Simulation summary

We ran r2SCAN on AgAu5 (C2/m, no. 12) and found that its shear modulus μ is 23 GPa and its Young's modulus E is 66 GPa. We ran r2SCAN on AuTcZr2 (P4/mmm, no. 123) and found that its shear modulus μ is 50 GPa and its Young's modulus E is 135 GPa. When MgV4Ru5 (P4/mmm) is calculated with r2SCAN, the shear modulus μ is 106 GPa and the Young's modulus E is 273 GPa. When K2Se3Sn (Cmce, no. 64) is calculated with r2SCAN+rVV10, the shear modulus μ is 13 GPa and the Young's modulus E is 32 GPa. We ran r2SCAN+rVV10 on Cu3Hg2In3Te8 (P-4) and found that its shear modulus μ is 19 GPa and its Young's modulus E is 50 GPa. When HgInAlSe4 (I-4) is calculated with r2SCAN+rVV10, the shear modulus μ is 17 GPa and the Young's modulus E is 44 GPa. When Cd3S4Zn (Pmn21, no. 31) is calculated with r2SCAN, the shear modulus μ is 20 GPa and the Young's modulus E is 55 GPa. We ran r2SCAN+rVV10 on Ca3TiO5 (I4/mcm) and found that its shear modulus μ is 52 GPa and its Young's modulus E is 132 GPa. When La4Ni3Rh (Pmm2, no. 25) is calculated with r2SCAN, the shear modulus μ is 14 GPa and the Young's modulus E is 38 GPa. We ran r2SCAN on LaN3V (P1, no. 1) and found that its shear modulus μ is 69 GPa and its Young's modulus E is 177 GPa. We ran r2SCAN+rVV10 on AuBi24S48Sb7 (P1, no. 1) and found that its shear modulus μ is 9 GPa and its Young's modulus E is 26 GPa. When Cr3Si-type Mo3Si is calculated with r2SCAN+rVV10, the shear modulus μ is 144 GPa and the Young's modulus E is 368 GPa. Measurements on it find a Young's modulus of 304.11 GPa.